Simulation summary

With DFT (LDA), we obtain for the (100) surface plane of orthorhombic rubidium barium tantalum oxide RbBa₂TaO₅ (Immm) (d_slab = 8.1 Å) an ionization potential of 3.39 eV. With DFT-PBEsol, we obtain for the (11-20) surface plane of hexagonal yttrium palladium arsenide YPdAs (P6₃mc) (d_slab = 4.3 Å) an ionization potential of 4.42 eV.